Computed values

* BiAsSe2 (#166): PBEsol net spin moment 0.00 μB per atom